Computed values

- EuCrTeO6 (space group P-31c): r²SCAN root-mean-square displacement of Eu along one axis at 0 K 0.033 Å, root-mean-square displacement of Cr along one axis at 0 K 0.037 Å, root-mean-square displacement of Te along one axis at 0 K 0.029 Å, root-mean-square displacement of O along one axis at 0 K 0.055 Å
- BaCa2AgF8 (space group P-1): r²SCAN root-mean-square displacement of Ag along one axis at 0 K 0.042 Å, root-mean-square displacement of Ba along one axis at 0 K 0.037 Å, root-mean-square displacement of Ca along one axis at 0 K 0.050 Å, root-mean-square displacement of F along one axis at 0 K 0.067 Å